gas-phase oxidative addition of CH3OH to PtCl2(CO) to form PtH(CH3O)Cl2(CO) by PW6B95-D3(BJ)//ωB97X-D3(BJ) (remark: the same calculation in ωB97M-V missed its lab check on transition metals' reaction enthalpies) => enthalpy change of the reaction at 298 K 58.5 kJ mol⁻¹
diamond cubic Si [Fd$\bar{3}$m, No. 227], Os interstitial, charge 0, spin 1, about Td symmetry, nucleus: Si with 4 Si at 2.35 to 2.36 Å, 8.17 Å from the atom with the most spin, mean of 12 alike by DD-PBE0 on HSE06 geometries => local spin population from Voronoi analysis 0.004 electrons